First-principles data

Q: What does ωB97X-D3(BJ) give for gaseous BCl3(PMe3) (name: trichloro(trimethylphosphine)boron)?
A: The E_ZPE is 3.373 eV.

Q: What does ωB97X-D3(BJ) give for gaseous BH2(CF3)⁺ (doublet, cation of: (trifluoromethyl)borane)?
A: The E_ZPE is 0.899 eV, the lowest vibrational frequency in the harmonic approximation is 88 cm-1 and the highest ν_harm is 2883 cm-1.

Q: What does ωB97X-D3(BJ) give for gaseous CH2FCF2⁻ (singlet, in loosely held pieces, anion of: 1,1,2-trifluoroethyl radical)?
A: The E_ZPE is 0.982 eV, the lowest vibrational frequency in the harmonic approximation is 85 cm-1 and the highest ν_harm is 3205 cm-1.

Task: estimate the ωB97X-D3(BJ) result for gaseous InMe(OMe)⁺ (singlet, cation of: methoxo(methyl)indium).
Answer: E_ZPE 2.129 eV

Task: estimate the ωB97X-D3(BJ) result for gaseous Co(NMe2) (name: (dimethylamido)cobalt) (remark: a ground state's spin is unsure).
Answer: E_ZPE 2.210 eV

Q: What does ωB97X-D3(BJ) give for gaseous Zr(OMe)4(NH3)⁺ (doublet, cation of: amminetetramethoxozirconium)?
A: The E_ZPE is 5.523 eV.

Task: estimate the ωB97X-D3(BJ) result for gaseous PH2(SMe)⁺ (doublet, cation of: (methanethiolato)phosphine).
Answer: E_ZPE 1.549 eV, lowest vibrational frequency in the harmonic approximation 93 cm-1 and highest ν_harm 3200 cm-1

Task: estimate the ωB97X-D3(BJ) result for gaseous BH(NMe2)2⁺ (doublet, cation of: bis(dimethylamino)borane).
Answer: E_ZPE 4.869 eV

Task: estimate the ωB97X-D3(BJ) result for gaseous Rh(EtCp)(CO)2⁺ (doublet, cation of: dicarbonyl(ethylcyclopentadienyl)rhodium).
Answer: E_ZPE 4.319 eV

Q: What does ωB97X-D3(BJ) give for gaseous ZrCl3(dmp)⁻ (doublet, anion of: trichloro(3-dimethylaminopropyl)zirconium)?
A: The E_ZPE is 4.660 eV.

Task: estimate the ωB97X-D3(BJ) result for gaseous SiCl2(NHMe2)⁻ (doublet, in loosely held pieces, anion of: dichloro(dimethylamine)silicon).
Answer: E_ZPE 2.665 eV

Task: estimate the ωB97X-D3(BJ) result for gaseous CCl2 (name: dichloromethylene).
Answer: E_ZPE 0.119 eV

Task: estimate the ωB97X-D3(BJ) result for gaseous Sn(NEtMe)3 (name: tris(ethylmethylamido)tin).
Answer: E_ZPE 9.035 eV

Task: estimate the ωB97X-D3(BJ) result for gaseous SbH2(SH)⁺ (doublet, cation of: dihydrido(sulfanyl)antimony).
Answer: E_ZPE 0.630 eV, lowest vibrational frequency in the harmonic approximation 303 cm-1 and highest ν_harm 2718 cm-1

Task: estimate the ωB97X-D3(BJ) result for gaseous nPrOH⁺ (doublet, cation of: 1-propanol).
Answer: E_ZPE 2.902 eV

Q: What does ωB97X-D3(BJ) give for gaseous Se(OMe)⁺ (triplet, cation of: methoxoselenium)?
A: The E_ZPE is 1.133 eV, the lowest vibrational frequency in the harmonic approximation is 90 cm-1 and the highest ν_harm is 3235 cm-1.

Q: What does ωB97X-D3(BJ) give for gaseous Ir(chd) (name: (1,3-cyclohexadiene)iridium)?
A: The E_ZPE is 3.411 eV.

Q: What does ωB97X-D3(BJ) give for gaseous AlH3(SMe2) (name: (dimethyl sulfide)trihydridoaluminium)?
A: The E_ZPE is 2.683 eV.

Q: What does ωB97X-D3(BJ) give for gaseous LuI3⁻ (doublet, anion of: lutetium triiodide)?
A: The E_ZPE is 0.037 eV.

Task: estimate the ωB97X-D3(BJ) result for gaseous GeMe2(iPr)⁻ (singlet, anion of: isopropyldimethylgermanium).
Answer: E_ZPE 4.463 eV

Task: estimate the ωB97X-D3(BJ) result for gaseous Hf(MeCp)(NMe2)⁻ (doublet, anion of: (dimethylamido)(methylcyclopentadienyl)hafnium).
Answer: E_ZPE 5.193 eV

Task: estimate the ωB97X-D3(BJ) result for gaseous Ru(MeCp)(dmpd)⁺ (doublet, cation of: (2,4-dimethylpentadienyl)(methylcyclopentadienyl)ruthenium).
Answer: E_ZPE 7.532 eV

Task: estimate the ωB97X-D3(BJ) result for gaseous IrI(CO)2⁺ (doublet, cation of: dicarbonyliodoiridium).
Answer: E_ZPE 0.482 eV, lowest vibrational frequency in the harmonic approximation 52 cm-1 and highest ν_harm 2280 cm-1

Q: What does ωB97X-D3(BJ) give for gaseous MgF2⁺ (doublet, cation of: magnesium difluoride)?
A: The E_ZPE is 0.092 eV.